First-principles data

crystal & space group & functional & formation energy [eV per atom] \\
\hline
Sr$_{3}$Ni$_{3}$Ga$_{4}$ & No. 160 & DFT-r2SCAN & -0.47 \\
As3Se2SCl3 & R3 & DFT (LDA) & -0.49 \\